DFT results

According to rev-vdW-DF2, Ru in place of one N atom 4.8 Å below the N-terminated ε-TaN(10-11) surface (Ru relaxes off the site) has a Ru height above the topmost atoms of the clean surface of -4.32 Å, a distance of Ru from the ideal lattice position of 0.84 Å, a Ru–N nearest-neighbour distance of 2.23 Å, a Ru–Ta nearest-neighbour distance of 2.24 Å, an AIM atomic charge q_Ru of -1.04 e and a largest atomic displacement in the host lattice of 0.51 Å.

According to rev-vdW-DF2, a single Ru_Al defect 4.0 Å beneath the Al-terminated Al3Ta(110) surface has a Ru height above the topmost atoms of the clean surface of -3.82 Å, a distance of Ru from the ideal lattice position of 0.14 Å, a Ru–Ta nearest-neighbour distance of 2.63 Å, a Ru–Al nearest-neighbour distance of 2.75 Å, an AIM atomic charge q_Ru of -1.75 e and a largest atomic displacement in the host lattice of 0.07 Å.

According to rev-vdW-DF2, a single Ru-for-Nb substitution 1.2 Å under the terminating Si plane of NbSi2(10-12) has a Ru height above the topmost atoms of the clean surface of -1.42 Å, a distance of Ru from the ideal lattice position of 0.24 Å, a Ru–Si nearest-neighbour distance of 2.44 Å, an AIM atomic charge q_Ru of -0.69 e and a largest atomic displacement in the host lattice of 0.16 Å.

At the rev-vdW-DF2 level, Ru substituting for one Ti atom at a depth of 1.0 Å in Si-terminated C54 TiSi2(111) (axes a < b < c) (remark: the clean surface is partly reconstructed) shows a Ru height above the topmost atoms of the clean surface of -1.22 Å, a distance of Ru from the ideal lattice position of 0.26 Å, a Ru–Si nearest-neighbour distance of 2.39 Å, an AIM atomic charge q_Ru of -0.88 e and a largest atomic displacement in the host lattice of 0.19 Å.

According to rev-vdW-DF2, the Ru_Ni substitutional defect 4.4 Å beneath the Ni-terminated (100) surface of δ-Ni2Si (axes b < a < c) has a Ru height above the topmost atoms of the clean surface of -4.33 Å, a distance of Ru from the ideal lattice position of 0.08 Å, a Ru–Si nearest-neighbour distance of 2.39 Å, a Ru–Ni nearest-neighbour distance of 2.62 Å, an AIM atomic charge q_Ru of -0.54 e and a largest atomic displacement in the host lattice of 0.17 Å.

At the rev-vdW-DF2 level, Ru_Mo in Mo(110) (site depth 2.1 Å) shows a Ru height above the topmost atoms of the clean surface of -2.15 Å, a distance of Ru from the ideal lattice position of 0.02 Å, a Ru–Mo nearest-neighbour distance of 2.72 Å, an AIM atomic charge q_Ru of -0.70 e and a largest atomic displacement in the host lattice of 0.08 Å.

According to rev-vdW-DF2, Ru_Rh in RhSi(011) (structure type MnP, Si termination, depth 0.5 Å) (axes b < a < c) has a Ru height above the topmost atoms of the clean surface of -0.51 Å, a distance of Ru from the ideal lattice position of 0.03 Å, a Ru–Si nearest-neighbour distance of 2.34 Å, a Ru–Rh nearest-neighbour distance of 2.82 Å, an AIM atomic charge q_Ru of -0.82 e and a largest atomic displacement in the host lattice of 0.05 Å.

According to rev-vdW-DF2, a substitutional Ru atom in the top layer of Ir(100) (remark: the real surface reconstructs, unlike this one) has a Ru height above the topmost atoms of the clean surface of 0.00 Å, a distance of Ru from the ideal lattice position of 0.01 Å, a Ru–Ir nearest-neighbour distance of 2.63 Å, an AIM atomic charge q_Ru of 0.26 e and a largest atomic displacement in the host lattice of 0.02 Å.

At the rev-vdW-DF2 level, Ru in place of one Ni atom 0.2 Å below the Al/Ni-terminated NiAl(110) surface shows a Ru height above the topmost atoms of the clean surface of -0.12 Å, a distance of Ru from the ideal lattice position of 0.08 Å, a Ru–Al nearest-neighbour distance of 2.47 Å, a Ru–Ni nearest-neighbour distance of 2.88 Å, an AIM atomic charge q_Ru of -2.32 e and a largest atomic displacement in the host lattice of 0.05 Å.

At the rev-vdW-DF2 level, a single Ru_Si defect 1.5 Å beneath the Si-terminated IrSi(011) surface (axes b < a < c) (remark: a whole plane shifted sideways, so it may depend on the slab's size) shows a Ru height above the topmost atoms of the clean surface of -1.52 Å, a distance of Ru from the ideal lattice position of 0.43 Å, a Ru–Si nearest-neighbour distance of 2.41 Å, a Ru–Ir nearest-neighbour distance of 2.49 Å, an AIM atomic charge q_Ru of 0.08 e and a largest atomic displacement in the host lattice of 0.56 Å.

According to rev-vdW-DF2, Ru in place of one Co atom 1.9 Å below the ferromagnetic Co(0001) surface has a Ru height above the topmost atoms of the clean surface of -1.91 Å, a distance of Ru from the ideal lattice position of 0.03 Å, a Ru–Co nearest-neighbour distance of 2.47 Å, an AIM atomic charge q_Ru of -0.19 e, a change in the slab's magnetic moment of -1.5 μB and a largest atomic displacement in the host lattice of 0.09 Å.

According to rev-vdW-DF2, Ru in place of one Si atom in the top plane of the Si-terminated hexagonal MoSi2(10-11) surface (remark: metastable, as a structure with a displaced host atom lies lower) has a Ru height above the topmost atoms of the clean surface of 0.02 Å, a distance of Ru from the ideal lattice position of 0.29 Å, a Ru–Si nearest-neighbour distance of 2.31 Å, a Ru–Mo nearest-neighbour distance of 2.58 Å, an AIM atomic charge q_Ru of -0.47 e and a largest atomic displacement in the host lattice of 0.22 Å.

At the rev-vdW-DF2 level, Ru_Pt in Pt(111) (site depth 4.6 Å) shows a Ru height above the topmost atoms of the clean surface of -4.58 Å, a distance of Ru from the ideal lattice position of 0.01 Å, a Ru–Pt nearest-neighbour distance of 2.74 Å, an AIM atomic charge q_Ru of 0.47 e and a largest atomic displacement in the host lattice of 0.05 Å.

At the rev-vdW-DF2 level, a single Ru_Si defect 4.5 Å beneath the Si-terminated CoSi2(111) surface shows a Ru height above the topmost atoms of the clean surface of -4.52 Å, a distance of Ru from the ideal lattice position of 0.02 Å, a Ru–Co nearest-neighbour distance of 2.32 Å, a Ru–Si nearest-neighbour distance of 2.67 Å, an AIM atomic charge q_Ru of -0.12 e and a largest atomic displacement in the host lattice of 0.06 Å.

According to rev-vdW-DF2, a single Ru-for-Co substitution 4.3 Å under the mixed Co–Si termination of CoSi(100) has a Ru height above the topmost atoms of the clean surface of -4.30 Å, a distance of Ru from the ideal lattice position of 0.05 Å, a Ru–Si nearest-neighbour distance of 2.37 Å, a Ru–Co nearest-neighbour distance of 2.73 Å, an AIM atomic charge q_Ru of -1.05 e and a largest atomic displacement in the host lattice of 0.10 Å.

According to rev-vdW-DF2, Ru in place of one Al atom 2.2 Å below the Al/Ir-terminated IrAl(110) surface has a Ru height above the topmost atoms of the clean surface of -2.17 Å, a distance of Ru from the ideal lattice position of 0.07 Å, a Ru–Ir nearest-neighbour distance of 2.55 Å, a Ru–Al nearest-neighbour distance of 2.95 Å, an AIM atomic charge q_Ru of 0.15 e and a largest atomic displacement in the host lattice of 0.11 Å.